formula	symmetry	case	functional	remark	result
Al₉Co₄Mn₅	#12	NSP calculation	DFT-r2SCAN	-	density 5.89 g/cm³; cohesive energy 3.89 eV/atom; states at Fermi level 0.913 per eV per atom
Cd₈Ag₁₅NaSi₈S₃₂ (111̄)	#1	-	DFT-r2SCAN	-	surface energy 0.2 J/m²
GaNiY (210)	#62	NSP calculation	r2SCAN+rVV10	-	work function 3.5 eV
B2 uranium antimonide (110)	-	-	DFT-r2SCAN	on (110), with the saddle 0.12 eV below the gas	barrier to splitting gaseous H2O in r2SCAN 0.00 eV
Zn(NO3)2	Pa-3	-	DFT-r2SCAN	-	bulk modulus 50 GPa
NiAuBi2	P-3m1	(10-10) surface, no spin	DFT-r2SCAN	-	surface energy 0.6 J/m²
InPdSr (112)	#62	-	r2SCAN+rVV10	-	surface energy 0.9 J/m²
discandium carbide (Sc₂C)	#164	dilute Os solute	DFT-r2SCAN	-	heat of solution of Os 1.15 eV; heat of solution of Os at saturation 2.16 eV; change of volume by one atom of Os 12.0 Å³; binding energy of Os with a vacancy 0.17 eV
ordered Zr₀.₅Ti₀.₅Zn (114)	#123	-	DFT-r2SCAN	-	surface energy 2.0 J/m²
ordered Mg₀.₅Cd₀.₅O	#156	-	DFT-r2SCAN	-	volume 14 Å³ per atom
SnCaSr	#62	-	optB86b-vdW	-	formation energy -0.7 eV per atom
Cu2ZnSiTeS3	P1	-	DFT-HSE06	-	calculated band gap 2.3 eV